First-principles data

Crystal & Symmetry & System & Theory & Remark & Magnetic moment per atom [μB/atom] \\
\hline
Mn2Hg5 & P4/mbm & (100) surface, 9.7 Å film & DFT-PBEsol & - & 1.1 \\
KNaSmTaO5 & P4/nmm & (100) surface, 5.7 Å film & HSE12 & - & 0.6 \\
Mn4Pd3Ni & Fmmm, #69 & - & BEEF-vdW & - & 2.2 \\
Ti2Co7 & - & slab cut parallel to the (001) plane, around 12 angstroms thick, outermost cobalt swapped out for nickel & DFT-PBEsol & - & 0.6 \\
(110) TiCrIrZn surface & F-43m, #216 & d_slab = 4.3 Å & vdW-DF-cx+SOC & - & 0.8 \\
(110) K2MnHgCl6 surface & P-1, #2 & d_slab = 14.4 Å & DFT-HSE06 & not the ground state & 0.5 \\
(11-20) CoCu2 surface & P-6m2, #187 & d_slab = 6.2 Å & DFT-PBEsol & - & 0.6 \\
LiAgMn2Zr2S8 & Imm2, #44 & - & DFT-HSE06 & not the ground state & 0.6 \\
BaMnFeP2 & - & slab cut parallel to the (100) plane, around 8 angstroms thick, outermost manganese swapped out for cobalt & DFT-r2SCAN & - & 0.6 \\
BaRuZnP & - & (100) film, about 8 Å thick (on the ordered crystal's own axes), with Fe for the outermost Ru & DFT-PBEsol & - & 0.1 \\
CrRh2 & - & slab cut parallel to the (10-10) plane, roughly 12 angstroms thick & DFT-PBEsol & - & 0.2 \\
(110) Y2CoZn surface & P4/mmm, #123 & d_slab = 7.2 Å & BLYP & - & 0.0 \\
(100) V2Ni3 surface & Cmcm, #63 & d_slab = 12.6 Å & DFT-r2SCAN & - & 0.6 \\
NdRuAsO & P4/nmm & - & PBEsol+SOC & - & 0.7 \\
(10-11) Co2Cu2Al surface & R-3m, #166 & d_slab = 6.6 Å & DFT-PBEsol & - & 0.4 \\
Ca4Mg2Co3Rh & C2 & - & HISS & - & 0.6 \\